DFT results

With PBEsol+SOC, we obtain for CaFe2B2 in I4/mmm a magnetic moment of 0.00 μB/atom.
With DFT-LDA, we obtain for the plutonium silicide PuSi2 in #191 (remark: not the ground state) a magnetic moment of 1.75 μB/atom.
Calculations on ordered RuCoCuAl0.5Ga0.5 in #99 with DFT-LDA yield a magnetic moment of 0.34 μB/atom.
Calculations on Ge3NiS4 in #47 (same cell size and shape as SnGe3S4) with MS2 yield a magnetic moment of 0.24 μB/atom.